Computed values

| crystal | symmetry | case | theory | remark | result |
|---|---|---|---|---|---|
| AlBP2 | R3m | Ge substituting for B, 1 in 7 | GGA-PBEsol | - | lattice constant a 3.565 Å; lattice constant c 17.94 Å; mean distance from the doped site to its 4 nearest neighbours 2.422 Å; change in volume per atom 3.680 % |
| orthorhombic Zr2S3O | Pmc21, No. 26 | - | r2SCAN+D3(BJ)-ATM | doubtful: the cell and its end members may not have kept one structure | energy of mixing from ZrO2 and ZrS2 in the Pnma structure 47.62 meV/atom |
| tetragonal Sn5Li2(100) slab | P4/mbm, No. 127 | 5.1 Å film | GGA-PBEsol | - | mean distance to the nearest neighbour 2.908 Å; distance between the film's outermost nuclei 2.659 Å; shortest distance between two atoms 2.853 Å |
| WTe2 | - | Sc substitutional on W (Sc(W)) in a sheet, 1 in 12 | PET-OMat-S (machine-learned potential) | - | substitution energy -1.86 eV |
| orthorhombic PAsO4 | Pnma, No. 62 | two-dimensional (2D) nanosheet, 2 layers | HSE06@PBE | - | computed band gap 5.93 eV |
| trigonal ReNbSi | P31m, No. 157 | neutral missing Si atom (V(Si)) (6-fold site), 27-atom cell, from the pure elements | GGA-PBEsol | - | formation energy 1.70 eV |
| monoclinic ordered Hf0.5Zr0.5N | Pm, No. 6 | C substitutional on N (C(N)) (site 2 of 6), 16.7% C | LAK | - | density of states within about 0.4 eV of the Fermi level 0.278 states/eV per atom |
| cubic Ag2O | Pn-3m | (111) surface, 5.4 Å film | GGA-PBEsol | - | ionization potential 5.39 eV |
| hexagonal WHfN2 | P-6, No. 174 | - | GGA-PBEsol | - | density of states within about 0.4 eV of the Fermi level 0.161 states/eV per atom |
| Sc2ZnAl | Fm-3m | (110) surface, 7.1 Å film | BLYP | doubtful: it includes the strain energy of another functional's geometry | surface energy 1.09 J/m² |
| monoclinic FeMnCl4 | C2/m, No. 12 | two-dimensional (2D) nanosheet, 1 layer | LDA | - | density of states within about 0.2 eV of the Fermi level 0.755 states/eV per atom; spin polarisation near the Fermi level -97.91 %; largest spin moment on one atom 4.482 μB |
| orthorhombic ordered Sn0.5Ge0.5(010) slab | Imm2, No. 44 | 21.5 Å film, hydrogen-capped | GGA-PBE | - | work function 4.50 eV |